First-principles data

MgZnO2 [Cmmm, orthorhombic], under biaxial strain of +1.5% in the (001) plane / r²SCAN / direction-averaged lattice contribution to the thermal conductivity at room temperature 29.33 W/(m·K) / orientation-averaged phonon thermal conductivity at room temperature for isotopically pure material 31.06 W/(m·K)
vacancy-ordered double perovskite cesium hexachloroplatinate, at a pressure of 4 GPa / PET-OMat-S (machine-learned potential) / direction-averaged lattice contribution to the thermal conductivity at room temperature 1.461 W/(m·K) / orientation-averaged phonon thermal conductivity at room temperature for isotopically pure material 1.488 W/(m·K)
GaO [Immm] / PET-OMAD-S (machine-learned potential) / direction-averaged lattice contribution to the thermal conductivity at room temperature 11.86 W/(m·K) / orientation-averaged phonon thermal conductivity at room temperature for isotopically pure material 11.94 W/(m·K)
MgZn5O6 [C222, orthorhombic] / PET-OMAD-S (machine-learned potential) / direction-averaged lattice contribution to the thermal conductivity at room temperature 28.17 W/(m·K) / orientation-averaged phonon thermal conductivity at room temperature for isotopically pure material 30.45 W/(m·K)
Li4CdN2 [R-3m] / r²SCAN / direction-averaged lattice contribution to the thermal conductivity at room temperature 6.206 W/(m·K) / basal-plane (⊥ c) lattice thermal conductivity at room temperature 5.306 W/(m·K) / lattice thermal conductivity in the c direction at room temperature 8.004 W/(m·K) / orientation-averaged phonon thermal conductivity at room temperature for isotopically pure material 6.369 W/(m·K)
CN [Pnnm], +1% biaxial strain in the (010) plane / PET-OMAD-S (machine-learned potential) / direction-averaged lattice contribution to the thermal conductivity at room temperature 432.9 W/(m·K) / orientation-averaged phonon thermal conductivity at room temperature for isotopically pure material 441.6 W/(m·K)
Mg3CdSe4 [R-3m, rhombohedral] / PET-OMAD-S (machine-learned potential) / direction-averaged lattice contribution to the thermal conductivity at room temperature 2.006 W/(m·K) / basal-plane (⊥ c) lattice thermal conductivity at room temperature 2.025 W/(m·K) / lattice thermal conductivity in the c direction at room temperature 1.971 W/(m·K) / orientation-averaged phonon thermal conductivity at room temperature for isotopically pure material 2.025 W/(m·K)
GaAl4N5 [I4/m, tetragonal], at a pressure of 16 GPa / PET-OMat-S+D3(BJ) (machine-learned potential) / direction-averaged lattice contribution to the thermal conductivity at room temperature 47.38 W/(m·K) / basal-plane (⊥ c) lattice thermal conductivity at room temperature 44.12 W/(m·K) / lattice thermal conductivity in the c direction at room temperature 53.90 W/(m·K) / orientation-averaged phonon thermal conductivity at room temperature for isotopically pure material 47.87 W/(m·K)